LiO (space group Pnma, no. 62) / WC / energy relative to the C2/m phase: -22.78 meV per atom
corundum-type Ga$_2$O$_3$ / HSEsol (remark: doubtful: it includes the strain energy of another functional's geometry) / energy relative to the C2/m phase: 16.24 meV per atom